## NbSi2 (P6222), 0.2 at.% excess Si
PBEsol + transition-state theory with r2SCAN vibrations results
remark: the same calculation in r2SCAN missed its lab check on diffusion in compounds; a lower path may exist
Arrhenius activation energy of the basal-plane mass-transport diffusion coefficient of Nb (not the tracer coefficient) at 300 °C: 4.50 eV
base-10 logarithm of the in-plane (basal) diffusion coefficient of Nb for net transport rather than tracer motion, in cm²/s, at 100 °C: -64.8
base-10 logarithm of the in-plane (basal) diffusion coefficient of Nb for net transport rather than tracer motion, in cm²/s, at 300 °C: -43.5
base-10 logarithm of the in-plane (basal) diffusion coefficient of Nb for net transport rather than tracer motion, in cm²/s, at 400 °C: -37.7